First-principles data

DFT-LDA predicts that CuCr2Se4 (copper chromium selenide) (I4_1/amd) has a unit-cell edge length a of 7.136 angstrom and a cell length c of 10.10 angstrom. DFT (PBEsol) predicts that Ta_Zr in ordered Hf0.5Zr0.25Ti0.25O2 (P-42m) (1 in every 4 substituted) has a substitution energy E_sub of 2.9 eV.